With RPBE//r2SCAN+rVV10, we obtain for the reaction O-GaEt2* + N2H4 → O-GaEt(NHNH2)* + C2H6 (co-reactant's ligand exchange; following O-H* + GaEt3 → O-GaEt2* + C2H6; the grafted Ga is bonded to one O and one OH of the surface) on low-cristobalite SiO2(101) carrying 4.9 single (Q³) SiOH groups per 100 Å² (simulation cell of area 1.63 nm²) (remark: not checked against measurements; includes a rearrangement of the surface) a reactant E_ad (negative for exothermic adsorption) of -0.70 eV.